DFT results

LAK on r2SCAN geometries predicts that an O atom (bonded to 1 In and 2 Zn; 3.42 Å from the defect) at interstitial H (charge +1; as a hydroxyl; nearest metals Zn at 2.4 Å, Zn at 2.5 Å, Zn at 2.5 Å, Zn at 2.7 Å and In at 3.2 Å) in amorphous 1:1:4 indium-gallium-zinc oxide (remark: such values missed their lab check; a learned potential made the glass) has a C_Q(¹⁷O) of 4.75 MHz.
HSE06 on r2SCAN geometries gives an O atom (bonded to 1 In and 3 Zn; 3.42 Å from the defect) at interstitial H (charge -1; as a hydroxyl; nearest metals Zn at 2.2 Å, Zn at 2.4 Å, Zn at 2.5 Å, Zn at 2.5 Å and Zn at 2.6 Å) in indium zinc oxide (amorphous, 1 In per 2 Zn) (remark: such values missed their lab check; a learned potential made the glass; it may ionize in a larger cell; metals trap two of the electrons, and in HSE06 such forms are almost never as stable as charge +1; includes a lasting rearrangement of the glass) a C_Q(¹⁷O) of -2.57 MHz.
HSE06 on r2SCAN geometries gives an O atom (bonded to 2 Ga and 1 Zn; 3.14 Å from the defect) at an O vacancy with one H 2.0 Å away (charge -1; as H on metal; the missing O was bonded to 2 Ga and 2 Zn; the metals nearest to the vacant site are Ga at 1.5 Å, Zn at 1.6 Å, Ga at 2.0 Å, Zn at 2.7 Å and Zn at 2.8 Å) in gallium zinc oxide (amorphous, 2 Ga per 1 Zn) (remark: such values missed their lab check; a learned potential made the glass; metals trap two of the electrons) a C_Q(¹⁷O) of 3.66 MHz.
LAK on r2SCAN geometries predicts that an O atom (bonded to 2 In and 2 Zn at 2.03 to 2.15 Å) in amorphous 2:1:3 indium-gallium-zinc oxide (defect-free, melt-quenched sample 5) (remark: such values missed their lab check; a learned potential made the glass) has a C_Q(¹⁷O) of 2.02 MHz.
r2SCAN meta-GGA gives an O atom (bonded to 1 In, 1 Ga and 2 Zn; 3.05 Å from the defect) at an O vacancy (charge +2; the missing O was bonded to 1 In and 2 Ga; nearest metals In at 2.2 Å, Ga at 2.4 Å, Ga at 2.8 Å, Ga at 2.9 Å and Zn at 3.0 Å) in amorphous 1:3:2 indium-gallium-zinc oxide (remark: such values missed their lab check; a learned potential made the glass) a C_Q(¹⁷O) of 1.98 MHz and an electric-field-gradient (EFG) asymmetry η of 0.62.
HSE06 on r2SCAN geometries gives an O atom (bonded to 2 In and 1 Ga; 2.75 Å from the defect) at an O vacancy holding one H (charge +1; as H on metal; the missing O was bonded to 1 In and 2 Ga; nearest metals Ga at 1.9 Å, In at 2.3 Å, Ga at 2.5 Å, Ga at 2.8 Å and Ga at 3.5 Å) in indium gallium oxide (amorphous, 1 In per 2 Ga) (remark: such values missed their lab check; a learned potential made the glass; the sign means little, as η is near 1) a C_Q(¹⁷O) of 4.59 MHz.
r2SCAN with semicore states predicts that an O atom (bonded to 4 In at 2.12 to 2.29 Å) in indium gallium oxide (amorphous, 3 In per 1 Ga) (defect-free, melt-quenched sample 8) (remark: such values missed their lab check; a learned potential made the glass) has a C_Q(¹⁷O) of 2.47 MHz.
HSE06 on r2SCAN geometries gives an O atom (bonded to 4 Zn; 3.06 Å from the defect) at interstitial H (charge -1; as H on metal; nearest metals Zn at 1.6 Å, Ga at 2.6 Å, Zn at 2.7 Å, Zn at 3.0 Å and Ga at 3.0 Å) in amorphous Ga-Zn oxide (Ga:Zn = 1:5) (remark: such values missed their lab check; a learned potential made the glass; usually not the lowest form at this charge; includes a lasting rearrangement of the glass) a C_Q(¹⁷O) of -1.72 MHz.
r2SCAN meta-GGA gives an O atom (bonded to 2 In and 1 Zn; to 2 In and 2 Zn without the defect; 3.00 Å from the defect) at interstitial H (charge -1; as H on metal; nearest metals Zn at 1.7 Å, In at 1.9 Å, Zn at 2.8 Å, Zn at 3.0 Å and Zn at 3.4 Å) in amorphous In-Zn oxide (In:Zn = 2:1) (remark: such values missed their lab check; a learned potential made the glass; usually not the lowest form at this charge; includes a lasting rearrangement of the glass) a C_Q(¹⁷O) of 2.76 MHz and an electric-field-gradient (EFG) asymmetry η of 0.74.
LAK on r2SCAN geometries gives an O atom (bonded to 3 Ga; 3.44 Å from the defect) at interstitial H (charge +1; as a hydroxyl; nearest metals Ga at 2.5 Å, In at 2.6 Å, Ga at 2.7 Å, In at 2.9 Å and Ga at 2.9 Å) in amorphous 2:3:1 indium-gallium-zinc oxide (remark: such values missed their lab check; a learned potential made the glass) a C_Q(¹⁷O) of 5.59 MHz.
r2SCAN meta-GGA predicts that an O atom (bonded to 1 In, 1 Ga and 1 Zn; 2.65 Å from the defect) at an O vacancy holding two H (charge 0; as two H on metals; the missing O was bonded to 1 In, 1 Ga and 1 Zn; nearest metals Zn at 2.1 Å, Ga at 2.2 Å, In at 2.6 Å, Ga at 2.8 Å and Zn at 3.1 Å) in amorphous 1:4:1 indium-gallium-zinc oxide (remark: such values missed their lab check; a learned potential made the glass) has a C_Q(¹⁷O) of 4.62 MHz and an electric-field-gradient (EFG) asymmetry η of 0.46.
r2SCAN meta-GGA gives an O atom (bonded to 2 In and 2 Zn; 2.70 Å from the defect) at interstitial H (charge -1; as H on metal; nearest metals In at 1.8 Å, Zn at 2.0 Å, Ga at 2.7 Å, In at 2.8 Å and Zn at 2.9 Å) in amorphous 3:1:2 indium-gallium-zinc oxide (remark: such values missed their lab check; a learned potential made the glass; usually not the lowest form at this charge; includes a lasting rearrangement of the glass) a C_Q(¹⁷O) of 2.41 MHz and an electric-field-gradient (EFG) asymmetry η of 0.66.
HSE06 on r2SCAN geometries gives an O atom (neighbours In at 2.16 Å (which has 6 O), In at 2.19 Å (6 O), In at 2.19 Å (4 O), In at 2.35 Å (6 O); 2.59 Å from the defect) at interstitial H (charge -1; as H on metal; nearest metals In at 1.9 Å, In at 2.7 Å, In at 2.9 Å, In at 3.1 Å and In at 3.2 Å) in amorphous In2O3 (remark: such values missed their lab check; a learned potential made the glass; usually not the lowest form at this charge; the sign means little, as η is near 1) a C_Q(¹⁷O) of -0.98 MHz and an electric-field-gradient (EFG) asymmetry η of 1.
HSE06 on r2SCAN geometries predicts that an O atom (neighbours Ga at 1.86 Å (which has 5 O), Ga at 1.88 Å (5 O), Zn at 1.94 Å (4 O), Zn at 2.45 Å (4 O); 2.51 Å from the defect) at interstitial H (charge -1; as H on metal; nearest metals Zn at 1.7 Å, Ga at 1.8 Å, Zn at 3.1 Å, Zn at 3.2 Å and Ga at 3.2 Å) in gallium zinc oxide (amorphous, 1 Ga per 1 Zn) (remark: such values missed their lab check; a learned potential made the glass; usually not the lowest form at this charge; the sign means little, as η is near 1) has a C_Q(¹⁷O) of -3.36 MHz and an electric-field-gradient (EFG) asymmetry η of 0.96.
LAK on r2SCAN geometries predicts that an O atom (bonded to 4 In at 2.19 to 2.44 Å) in amorphous In-Zn oxide (In:Zn = 5:1) (defect-free, quenched sample 4) (remark: such values missed their lab check; a learned potential made the glass) has a C_Q(¹⁷O) of 2.35 MHz.
HSE06 on r2SCAN geometries predicts that an O atom (bonded to 2 Ga and 1 Zn; 1.89 Å from the defect) at interstitial H (charge +1; as a hydroxyl; nearest metals Zn at 2.3 Å, Zn at 2.4 Å, Ga at 2.5 Å, Zn at 2.5 Å and Zn at 2.5 Å) in amorphous Ga-Zn oxide (Ga:Zn = 1:2) (remark: such values missed their lab check; a learned potential made the glass) has a C_Q(¹⁷O) of 5.61 MHz.
LAK on r2SCAN geometries gives an O atom (bonded to 2 In, 1 Ga and 1 Zn at 1.90 to 2.26 Å) in amorphous 3:2:1 indium-gallium-zinc oxide (defect-free, melt-quenched sample 8) (remark: such values missed their lab check; a learned potential made the glass) a C_Q(¹⁷O) of 1.55 MHz.
LAK on r2SCAN geometries gives an O atom (bonded to 2 Ga and 1 Zn; 3.33 Å from the defect) at an O vacancy with one H 2.3 Å away (charge +1; as H on metal; the missing O was bonded to 1 In, 1 Ga and 1 Zn; the metals nearest to the vacant site are In at 2.1 Å, Zn at 2.4 Å, Ga at 3.3 Å, In at 3.5 Å and Zn at 3.7 Å) in amorphous InGaZnO4 of low density (5.24 g/cm³) (remark: such values missed their lab check; a learned potential made the glass; includes a lasting rearrangement of the glass) a C_Q(¹⁷O) of 4.77 MHz.
r2SCAN meta-GGA gives an O atom (bonded to 4 Ga; to 3 Ga without the defect; 2.51 Å from the defect) at interstitial H (charge -1; as H on metal; nearest metals Ga at 1.6 Å, Ga at 1.8 Å, Ga at 3.3 Å, Ga at 3.3 Å and Ga at 3.4 Å) in amorphous Ga₂O₃ (remark: such values missed their lab check; a learned potential made the glass; usually not the lowest form at this charge) a C_Q(¹⁷O) of 2.76 MHz and an electric-field-gradient (EFG) asymmetry η of 0.41.
r2SCAN meta-GGA gives an O atom (bonded to 1 In, 1 Ga and 2 Zn; 3.50 Å from the defect) at interstitial H (charge -1; as H on metal; nearest metals In at 1.8 Å, In at 1.9 Å, Zn at 2.8 Å, Ga at 2.9 Å and Zn at 3.2 Å) in amorphous 5:1:3 indium-gallium-zinc oxide (remark: such values missed their lab check; a learned potential made the glass; usually not the lowest form at this charge) a C_Q(¹⁷O) of 2.14 MHz and an electric-field-gradient (EFG) asymmetry η of 0.24.
r2SCAN with semicore states predicts that an O atom (bonded to 3 In at 2.08 to 2.18 Å) in indium gallium oxide (amorphous, 2 In per 1 Ga) (defect-free, melt-quenched sample 7) (remark: such values missed their lab check; a learned potential made the glass) has a C_Q(¹⁷O) of 2.46 MHz.
HSE06 on r2SCAN geometries predicts that an O atom (bonded to 3 Ga; to 4 Ga without the defect; 2.77 Å from the defect) at an O vacancy (charge +2; the missing O was bonded to 3 Ga; nearest metals Ga at 2.6 Å, Ga at 2.7 Å, Ga at 2.8 Å, Ga at 3.0 Å and Ga at 3.4 Å) in gallium zinc oxide (amorphous, 5 Ga per 1 Zn) (remark: such values missed their lab check; a learned potential made the glass) has a C_Q(¹⁷O) of 4.46 MHz.
r2SCAN meta-GGA predicts that an O atom (neighbours Ga at 1.94 Å (which has 3 O), In at 2.05 Å (4 O), In at 2.30 Å (6 O), In at 2.33 Å (6 O); 3.17 Å from the defect) at an O vacancy holding one H (charge -1; as H on metal; the missing O was bonded to 2 In, 1 Ga and 1 Zn; nearest metals In at 1.7 Å, Ga at 1.8 Å, Zn at 2.3 Å, In at 2.5 Å and Zn at 3.8 Å) in amorphous In-Ga-Zn oxide (In:Ga:Zn = 4:1:1) (remark: such values missed their lab check; a learned potential made the glass; metals trap two of the electrons, and in HSE06 such forms are almost never as stable as charge +1) has a C_Q(¹⁷O) of -4.98 MHz and an electric-field-gradient (EFG) asymmetry η of 0.39.
HSE06 on r2SCAN geometries gives an O atom (bonded to 2 In and 2 Ga; 3.02 Å from the defect) at an O vacancy holding one H (charge -1; as H on metal; the missing O was bonded to 2 In and 1 Ga; nearest metals In at 2.0 Å, Ga at 2.2 Å, In at 2.3 Å, In at 3.4 Å and Ga at 3.6 Å) in amorphous 3:1:1 indium-gallium-zinc oxide (remark: such values missed their lab check; a learned potential made the glass; metals trap two of the electrons, and in HSE06 such forms are almost never as stable as charge +1) a C_Q(¹⁷O) of 4.54 MHz.
HSE06 on r2SCAN geometries gives an O atom (bonded to 2 Ga and 1 Zn; 3.79 Å from the defect) at an O vacancy (charge +2; the missing O was bonded to 1 In, 1 Ga and 1 Zn; nearest metals Zn at 2.5 Å, In at 2.8 Å, Ga at 2.9 Å, Ga at 3.2 Å and Zn at 3.3 Å) in amorphous In-Ga-Zn oxide (In:Ga:Zn = 1:2:1) (remark: such values missed their lab check; a learned potential made the glass) a C_Q(¹⁷O) of 5.57 MHz.
HSE06 on r2SCAN geometries gives an O atom (bonded to 3 Ga; 3.75 Å from the defect) at an O vacancy (charge +2; the missing O was bonded to 3 Ga; nearest metals Ga at 2.1 Å, Ga at 2.3 Å, Ga at 2.7 Å, Ga at 2.7 Å and Ga at 3.8 Å) in indium gallium oxide (amorphous, 1 In per 5 Ga) (remark: such values missed their lab check; a learned potential made the glass) a C_Q(¹⁷O) of 4.14 MHz.
HSE06 on r2SCAN geometries predicts that an O atom (bonded to 3 In; 3.27 Å from the defect) at an O vacancy (charge +2; the missing O was bonded to 2 In and 2 Zn; nearest metals Zn at 2.2 Å, In at 2.3 Å, In at 2.5 Å, Zn at 2.5 Å and In at 3.4 Å) in amorphous In-Ga-Zn oxide (In:Ga:Zn = 10:1:1) (remark: such values missed their lab check; a learned potential made the glass) has a C_Q(¹⁷O) of 5.07 MHz.
r2SCAN meta-GGA gives an O atom (bonded to 1 Ga and 2 Zn; to 1 In, 1 Ga and 2 Zn without the defect; 2.77 Å from the defect) at interstitial H (charge -1; as a hydroxyl; nearest metals Ga at 2.3 Å, Zn at 2.4 Å, In at 2.9 Å, Zn at 3.1 Å and In at 3.3 Å) in amorphous In-Ga-Zn oxide (In:Ga:Zn = 2:1:2) (remark: such values missed their lab check; a learned potential made the glass; the structure isn't a minimum in HSE06; metals trap two of the electrons, and in HSE06 such forms are almost never as stable as charge +1; includes a lasting rearrangement of the glass) a C_Q(¹⁷O) of 5.06 MHz and an electric-field-gradient (EFG) asymmetry η of 0.71.
r2SCAN meta-GGA predicts that an O atom (bonded to 4 Zn; 2.52 Å from the defect) at an O vacancy holding two H (charge +2; as one H on metal and a hydroxyl; the missing O was bonded to 4 Zn; nearest metals Zn at 1.7 Å, Zn at 2.0 Å, Zn at 2.2 Å, Zn at 2.6 Å and In at 3.1 Å) in indium zinc oxide (amorphous, 1 In per 5 Zn) (remark: such values missed their lab check; a learned potential made the glass; includes a lasting rearrangement of the glass; the sign means little, as η is near 1) has a C_Q(¹⁷O) of 1.27 MHz and an electric-field-gradient (EFG) asymmetry η of 0.90.
r2SCAN meta-GGA gives an O atom (bonded to 2 In and 2 Zn; 2.43 Å from the defect) at an O vacancy holding two H (charge 0; as two H on metals; the missing O was bonded to 4 Zn; nearest metals Zn at 1.9 Å, Zn at 1.9 Å, Zn at 1.9 Å, Zn at 2.2 Å and Ga at 3.5 Å) in amorphous 5:1:6 indium-gallium-zinc oxide (remark: such values missed their lab check; a learned potential made the glass) a C_Q(¹⁷O) of -4.09 MHz and an electric-field-gradient (EFG) asymmetry η of 0.65.